First-principles data

Cs2CaI4 (I4/mmm, No. 139) / r2SCAN meta-GGA (remark: without LO-TO splitting) / highest-frequency Γ mode without LO–TO splitting 187 1/cm
Ga6P3SbAs2 (Cm, No. 8) / GFN1-xTB (tight binding) (remark: without LO-TO splitting) / highest-frequency Γ mode without LO–TO splitting 321 1/cm
Sc3Pb2 (R-3m, No. 166) / DFT (PBEsol) (remark: without LO-TO splitting) / highest-frequency Γ mode without LO–TO splitting 262 1/cm
MgGa2Zn2 (I4/mmm, No. 139) / MACE-MPA-0 (machine-learned potential) (remark: without LO-TO splitting) / highest-frequency Γ mode without LO–TO splitting 223 1/cm
Sr4BiAs (Cmcm, No. 63) / PET-OMAD-S (machine-learned potential) (remark: without LO-TO splitting) / highest-frequency Γ mode without LO–TO splitting 154 1/cm
Ag2ZnPbTe4 (I-42m) / r2SCAN meta-GGA (remark: without LO-TO splitting) / highest-frequency Γ mode without LO–TO splitting 177 1/cm
CsRbCd2As2 (P-3m1, No. 164) / PET-OMat-S+D3(BJ) (machine-learned potential) (remark: without LO-TO splitting) / highest-frequency Γ mode without LO–TO splitting 187 1/cm
PbCdSe2 (P-4m2) / PET-OMat-S (machine-learned potential) (remark: without LO-TO splitting) / highest-frequency Γ mode without LO–TO splitting 165 1/cm
Ag2AcLaSe4 (P2/m, No. 10) / SevenNet-l3i5 (machine-learned potential) (remark: without LO-TO splitting) / highest-frequency Γ mode without LO–TO splitting 148 1/cm
Y2Ru2Zn (Immm), +1.2% shear strain between [010] and [100] / PET-MAD-S 1.6 (machine-learned potential) (remark: without LO-TO splitting) / highest-frequency Γ mode without LO–TO splitting 209 1/cm
Zn3PtGa4 (P4/mmm) / PET-OMat-S (machine-learned potential) (remark: without LO-TO splitting) / highest-frequency Γ mode without LO–TO splitting 164 1/cm
Pt3Pd (I4/mmm, No. 139) / PET-OMAD-S (machine-learned potential) (remark: without LO-TO splitting) / highest-frequency Γ mode without LO–TO splitting 210 1/cm
CaLaCeZn (I4/mmm) / PET-OMat-S (machine-learned potential) (remark: without LO-TO splitting) / highest-frequency Γ mode without LO–TO splitting 153 1/cm
Rb4ClBr3 (Pm-3m), -2.4% uniaxial strain along [110] / HSE06 hybrid DFT (remark: without LO-TO splitting) / highest-frequency Γ mode without LO–TO splitting 95 1/cm
Ti3Pt (Pm-3n, No. 223), external pressure of 4.5 GPa / DFT (PBEsol) (remark: without LO-TO splitting) / highest-frequency Γ mode without LO–TO splitting 322 1/cm
Ge (P42/mnm) / DFT-LDA (remark: without LO-TO splitting) / highest-frequency Γ mode without LO–TO splitting 294 1/cm; vs experiment: Ge (diamond, Fd-3m): highest zone-centre phonon 300.7 cm⁻¹ (single crystal, 298 K, Raman scattering)